First-principles data

Q: What does DFT-PBEsol give for antipolar orthorhombic (Pbca) Hf0.5Zr0.5O2 doped with 3.12 cat.% Ca, charge-compensated by oxygen vacancies on 1.56% of the O sites (coherent with the (001) plane of the polar phase at -3% biaxial strain, in its own most stable orientation, one SQS supercell (Zr16Hf15CaO63)) (remark: not checked against measurements)?
A: The ΔE relative to the polar Pca2_1 film is -82.1 meV per formula unit.

Q: What does HSE06 ΔSCF on r2SCAN+rVV10 geometries give for a Cl atom (in Cl3Si; bonded to Si; one of 3 alike) of reacted SiCl4 (split into Cl3Si (on O) and Cl (on Si)) on amorphous SiO2 surface at a coverage of 4.1 Si-CH3 groups per nm² (adsorption density 0.69 nm⁻²) (remark: its lab check passed, but had no case like this; one small patch, and a learned potential made the glass; other products may be lower)?
A: The binding energy Eb of the chlorine 2p3/2 level with respect to the vacuum level of the surface without adsorbates (calibrated to one measured line) is 205.35 eV.

Task: estimate the CCSD(T)//ωB97X-D3(BJ) result for the gas-phase dissociative ionization e⁻ + GeCp(OH) → Ge(OH) + Cp⁺ + 2 e⁻ (remark: not checked against measurements).
Answer: thermochemical reaction threshold ΔE(0 K) 11.23 eV

Task: estimate the HSE06-D3(BJ)//r2SCAN+rVV10 result for the reaction Al* + 3 F* + H(Me2amd)(g) → AlF2(Me2amd)(g) + HF(g) (Me2amd = N,N'-dimethylacetamidinate) at the added Al atom (originally bonded to 5 F) on α-AlF3(01-12) with one added AlF3 unit (1.92 nm² cell) (remark: r2SCAN+rVV10 missed its lab check on which materials etch).
Answer: net reaction energy per atom removed 2.71 eV

Q: What does PBEsol + Boltzmann transport with a constant mean free path give for stannite SnHgCu2Te4 (structure optimized with r2SCAN) (remark: the same calculation in r2SCAN missed its lab check; without dispersion, so weakly bound layers or chains may lie too far apart; its Fermi surface is small, so slight doping could change this greatly; it has a gap, or nearly one, in some functional, so may be no metal)?
A: The ordinary RH at 295 K (H ∥ a, low-field limit, negative if electron-like) is 60.1 ×10⁻¹⁰ m³/C, the ordinary part of the weak-field Hall coefficient at 295 K for H//c (RH < 0 if electron-like) is -89.0 ×10⁻¹⁰ m³/C and the direction-averaged initial slope dρ_H/dB of the ordinary Hall resistivity at 295 K (negative if electron-like) is 10.4 ×10⁻¹⁰ m³/C.

Q: What does hybrid DFT (HSE06) give for the v_B–H_i pair in h-boron nitride in P6_3/mmc (at the measured lattice, charge 0, spin 1, about C2v symmetry, nucleus: B with 3 N at 1.40 to 1.45 Å, 1.4 Å from the atom with the most spin, mean of 2 alike, the lower in isotropic coupling's size of 2 such) (remark: in a test radical the isotropic part was over 25% off the all-electron value)?
A: The smallest-magnitude ¹¹B A-tensor principal component is 0.46 MHz, the principal ¹¹B hyperfine coupling constant with the second-largest absolute value is -8.62 MHz, the principal ¹¹B hyperfine coupling constant with the largest absolute value is -11.2 MHz and the core-polarization correction to the ¹¹B Fermi-contact hyperfine coupling is 0.37 MHz.

Task: estimate the ωB97M(2)//PBE0-D3(BJ) result for the gas-phase reaction cod → cyclo[CCCH2CH2CHCHCH2CH2] + H2 (cod: 1,5-cyclooctadiene) (remark: not checked against measurements).
Answer: ΔrH(298 K) 195.4 kJ mol⁻¹

Task: estimate the LAK + Boltzmann transport with a constant mean free path result for YMoC2 in Pnma (r2SCAN structure, axes b < a < c) (remark: the same calculation in r2SCAN missed its lab check; the mean Hall coefficient's sign depends on the scattering that is assumed).
Answer: ordinary RH at 295 K (H ∥ a, low-field limit, negative if electron-like) 1.50 ×10⁻¹⁰ m³/C, initial slope dρ_H/dB of the ordinary Hall resistivity for B ∥ b at 295 K (negative if electron-like) -6.18 ×10⁻¹⁰ m³/C, ordinary part of the weak-field Hall coefficient at 295 K for H//c (RH < 0 if electron-like) 4.15 ×10⁻¹⁰ m³/C and direction-averaged initial slope dρ_H/dB of the ordinary Hall resistivity at 295 K (negative if electron-like) -0.179 ×10⁻¹⁰ m³/C

Task: estimate the RPBE ΔSCF on r2SCAN+rVV10 geometries result for a C atom (bonded to 3 C, and to Cu of the surface) of intact adsorbed benzaldehyde on Cu(111) (clean surface) (adsorption density 1.14 nm⁻²) (remark: its lab check passed, but had no case like this).
Answer: C 1s BE (vs. EF, one-point calibration to experiment) 284.54 eV

Task: estimate the RPBE on rescaled r2SCAN geometries result for a freestanding 1.1-nm-thick (100)-oriented thin film of cobalt monosilicide in P2_13 (20-atomic-layer slab, both sides Co/Si-terminated and cleaved 0.87 Å above the next Co/Si plane, top side covered by an ordered O overlayer (5.2 atoms nm⁻²), at 300 K, current parallel to the more conductive in-plane <100> axis) (remark: not checked against measurements; another spin state competes).
Answer: ballistic-limit G/W (chemical potential shift Δμ = -0.2 eV) 3.29 G₀/nm, ballistic-limit G/W (chemical potential shift Δμ = -0.1 eV) 3.01 G₀/nm, ballistic-limit G/W (chemical potential shift Δμ = +0.1 eV) 3.40 G₀/nm and ballistic-limit G/W (chemical potential shift Δμ = +0.2 eV) 3.14 G₀/nm

Q: What does DFT (r2SCAN) give for N on O's site in amorphous In-Ga-Zn oxide (In:Ga:Zn = 1:3:2) (charge 0, with N bonded to Ga at 1.89 Å, In at 2.10 Å, In at 2.14 Å) (remark: a learned potential made the glass)?
A: The Bader charge of that N is -1.15 e.

Task: estimate the HSE06 on r2SCAN geometries result for an O atom (bonded to 1 Ga and 3 Zn; 2.82 Å from the defect) at an O vacancy (charge 0; the missing O was bonded to 1 Ga and 2 Zn; nearest metals Zn at 1.4 Å, Ga at 1.5 Å, Zn at 2.2 Å, Ga at 3.2 Å and Ga at 3.5 Å) in amorphous Ga-Zn oxide (Ga:Zn = 1:2) (remark: such values missed their lab check; a learned potential made the glass).
Answer: oxygen-17 quadrupolar coupling C_Q -2.23 MHz

Q: What does r2SCAN on r2SCAN+rVV10 geometries give for a Cl atom (bonded to Si) of intact adsorbed SiHCl3 on Ir(111)-(2×2)-O (θ = 1/4, fcc sites) (adsorption density 0.98 nm⁻²) (remark: partly dissociated, with a bond stretched by over 18%; at best metastable, as a reacted form is lower)?
A: The Bader atomic charge q(Cl) in the electronic ground state is -0.70 e, the final-state Bader charge of Cl, including the core-hole charge is -0.04 e and the ΔN_Bader of the adsorbate (core-hole state minus ground state, overestimates charge transfer) is 0.62.

Q: What does RPBE//rev-vdW-DF2 give for Al(CH3O)Cl2* → Al(CH3O)Cl* + Cl* on the Al-terminated Al3Ta(110) surface (remark: this method puts whole depositions too far uphill)?
A: The energy of reaction with all species adsorbed separately is 0.47 eV.

Q: What does HSE06 on r2SCAN+rVV10 geometries give for α-PbO2-structured TiO2 with 1 La_Ti and 1 P_Ti substitutions in 8 formula units (lowest-energy configuration found, zero stress) (remark: the same calculation in r2SCAN+rVV10 missed its lab check; the rutile cell is partly reconstructed; the α-PbO2-type cell is probably only metastable; the α-PbO2-type cell is partly reconstructed; these methods wrongly put other TiO2 phases below rutile; the α-PbO2-type cell's phonons weren't tested)?
A: The energy with the rutile phase taken as zero is -41.9 meV per formula unit.

Task: estimate the RPBE ΔSCF on r2SCAN+rVV10 geometries result for a C atom (bonded to H and 2 O) of intact adsorbed HCOOH on p(2×1)-O/Mo(110) (0.5 ML, threefold hollow) (adsorption density 0.89 nm⁻²) (remark: at best metastable, as a reacted form is lower).
Answer: C 1s BE (vs. EF, one-point calibration to experiment) 287.24 eV

Task: estimate the DFT-PBEsol result for Cu4/(OH + H)/Si(100)-(2×1) (one pair on each dimer, all OH on the same side of the row) (lowest-energy isomer identified, without surface reaction) (remark: the same calculation in r2SCAN+rVV10 missed its lab check; an atom lies within the surface; may include a change of the surface itself; includes the cost of raising sunken adatoms to the surface; rests on an intact structure that is metastable against reacting with the surface).
Answer: cluster binding energy per atom vs. separated adatoms on the surface (positive = bound) 0.34 eV and detachment energy of one atom to an isolated adatom 0.70 eV

Q: What does PBEsol on r2SCAN+rVV10 geometries give for a shorted metal-ferroelectric-metal structure of Pca2_1 Hf0.5Zr0.5O2(001) with Mo(110) as top and bottom electrodes (abrupt single-domain model, ordered alloy of 8 cation layers, bcc Mo coherently strained to the film, cubic fluorite as the polarization reference, full Al substitution of the terminal cations and 1/2 O vacancies per terminal cation at the top interface, polarized downward) (remark: not checked against measurements)?
A: The top-interface CBO shift from the stoichiometric-interface value is 1.03 eV.

Task: estimate the r2SCAN-D4//ωB97X-D3(BJ) result for the gas-phase abstraction pathway from Al(CH3)3 + H to Al(CH2)(CH3)2 + H2 (remark: the same calculation in ωB97M-V missed its lab check on activation energies).
Answer: activation enthalpy ΔH‡ at 298 K for the doublet pathway from isolated reactants -0.6 kJ mol⁻¹

Task: estimate the DFT (r2SCAN) result for an In atom (neighbours O at 2.06, 2.11, 2.13, 2.13 and 2.15 Å; nearest metal Ga at 3.10 Å; 2.54 Å from the defect) at an O vacancy (charge +1; the missing O was bonded to 3 In and 1 Ga; nearest metals In at 2.0 Å, In at 2.3 Å, In at 2.5 Å, Ga at 2.7 Å and Zn at 3.5 Å) in reduced-density amorphous InGaZnO4 (ρ = 4.75 g cm⁻³) (remark: not checked against measurements; a learned potential made the glass; this method's Ga and In couplings were 30 to 70% too small in two measured radicals; the isotropic part lacks core polarization; this form is never the stable one in HSE06).
Answer: a_iso(¹¹⁵In) 58.3 MHz, weakest principal hyperfine coupling to the indium-115 nucleus 56.1 MHz, ¹¹⁵In hyperfine coupling tensor principal component (intermediate in magnitude) 56.6 MHz and principal value of A(¹¹⁵In) with the largest magnitude 62.2 MHz

Task: estimate the rev-vdW-DF2 result for 4L MoSe2 (AbA/BcB/CbC/BaB) (anion positions in capital letters, lowest atomic plane first) (remark: not checked against measurements).
Answer: interlayer spacing between layers 1 and 2 from the bottom (nearest atomic planes) 3.154 Å, interlayer spacing between layers 2 and 3 from the bottom (nearest atomic planes) 3.164 Å and interlayer spacing between layers 3 and 4 from the bottom (nearest atomic planes) 3.155 Å

Q: What does r2SCAN+rVV10//rev-vdW-DF2 give for N2H4* on Pt(111) (remark: the same calculation in rev-vdW-DF2 missed its lab check on binding energies)?
A: The harmonic Gibbs free energy of adsorption at 10 Pa and 200 °C is -0.51 eV, the harmonic Gibbs free energy of adsorption at 10 Pa and 300 °C is -0.28 eV and the harmonic Gibbs free energy of adsorption at 10 Pa and 400 °C is -0.04 eV.

Q: What does r2SCAN on r2SCAN+rVV10 geometries give for a Zr atom (in C6H17N2OZr; bonded to 2 N and O, and to 2 O of the surface) of the adsorbed product of the step O-Zr(NEtMe)3* + H2O → O-Zr(NEtMe)2(OH)* + HNEtMe (earlier: Zr(NEtMe)4 binds at O-H and loses NEtMe as HNEtMe) on OH-terminated m-ZrO2(-111) (4.5 bridging OH nm⁻²) (adsorption density 0.75 nm⁻²) (remark: the product may have lower forms)?
A: The Bader atomic charge q(Zr) in the electronic ground state is 2.48 e, the final-state Bader charge of Zr, including the core-hole charge is 2.45 e and the ΔN_Bader of the adsorbate (core-hole state minus ground state, overestimates charge transfer) is 0.42.

Task: estimate the rev-vdW-DF2 result for the splitting of surface-bound CH2OH into surface-bound CH2 and OH on the nitrogen-terminated (10-11) face of the epsilon phase of TaN (remark: not checked against measurements).
Answer: energy of reaction with all species adsorbed separately -2.12 eV

Q: What does rev-vdW-DF2//r2SCAN+rVV10 give for the reaction O-H* + HfCp(NMe2)3 → O-Hf(C5H5)(NMe2)2* + HNMe2 (HfCp(NMe2)3 = (cyclopentadienyl)tris(dimethylamido)hafnium) at a full inhibitor layer of methanesulfonic acid (bound by MeSO3H + OH* → CH3SO3* + H2O; 4.2 per nm²), less one molecule per cell, on amorphous HfO2 surface with an OH density of 6.7 nm⁻² (1.19 nm² supercell) (remark: not checked against measurements; one patch of a glass that a learned potential made; the reference layer relaxed to a lower form)?
A: The ΔE, separated reactants → separated products is 0.43 eV.

Task: estimate the DFT (r2SCAN) result for the aluminum adatom on the aluminum-terminated (110) face of D0_22-type Al3Nb (bulk-truncated surface, most stable termination) (remark: not checked against measurements).
Answer: E_f^eff at 300 °C (relative to stoichiometric bulk) 0.63 eV

Task: estimate the ωB97X-D3(BJ) result for gaseous [(GaI3)2]⁺ (doublet, rearranged, cation of: gallium triiodide dimer).
Answer: zero-point energy EZP 0.151 eV, lowest harmonic vibrational frequency 32 cm^-1 and harmonic wavenumber of the highest-frequency mode 321 cm^-1

Q: What does DFT (r2SCAN) give for a Ga atom (with a share of the trapped electrons; neighbours O at 1.81, 1.87 and 1.90 Å; nearest metal Zn at 2.40 Å; 4.15 Å from the defect) at interstitial H (charge -1; as a hydroxyl; nearest metals Zn at 2.2 Å, Ga at 2.3 Å, Zn at 2.5 Å, Zn at 2.6 Å and Zn at 2.7 Å) in amorphous Ga-Zn-O with Ga:Zn = 1:5 (remark: a learned potential made the glass; metals trap two of the electrons, and in HSE06 such forms are almost never as stable as charge +1; includes a lasting rearrangement of the glass)?
A: The increase in s-electron count within the atomic sphere relative to the same atom without the defect is 0.08.

Task: estimate the LC-ωPBE-D3(BJ)/SMD//B3LYP-D4 result for the aqueous cleavage of the Si-O bond of SiH(OSiH3)2-OSiH3 (a cluster model of hydrogen silsesquioxane) by acid hydrolysis with H3O⁺ (with 3 extra explicit water molecules and 1 M etchant, via an associative route) (remark: this method missed its lab check; probably too high, as the hydronium must stay beside the bond).
Answer: Gibbs free energy barrier at 25 °C (largest rise from the reactants or any preceding minimum) 89.2 kJ mol⁻¹ and log10 of the per-bond transition state theory rate in s⁻¹ at 25 °C in 1 M etchant -2.8

Task: estimate the r2SCAN + spin-orbit coupling result for ordered Mg0.5Zn0.5Ag in Fm-3m (remark: not checked against measurements).
Answer: ρ₀ × λ, isotropic constant electron mean free path 8.85 ×10⁻¹⁶ Ω m²

Q: What does DFT-PBEsol give for the N adatom on the (0001) surface of elemental ruthenium in P6_3/mmc (unreconstructed, with the A step (close-packed, with a square microfacet), on the vicinal (01-19) surface with terraces 10.5 Å wide on average, between A and B steps in turn, one N per 8.1 Å of step, with N at the step, in an hcp hollow, bonded to 1 Ru of the terrace and 2 Ru of the step's foot)?
A: The z − z(unrelaxed step edge) is -1.05 Å, the lateral distance from the unrelaxed step edge (positive towards the lower terrace) is 2.38 Å and the shortest nitrogen-ruthenium distance is 1.92 Å.

Task: estimate the HSE06 on r2SCAN geometries result for an O atom (bonded to 3 Ga; 2.77 Å from the defect) at an O vacancy (charge 0; the missing O was bonded to 3 Ga; nearest metals Ga at 1.4 Å, Ga at 1.6 Å, Ga at 2.1 Å, Ga at 3.0 Å and Ga at 3.4 Å) in Ga2O3 in the amorphous phase (remark: such values missed their lab check; a learned potential made the glass).
Answer: oxygen-17 quadrupolar coupling C_Q 6.80 MHz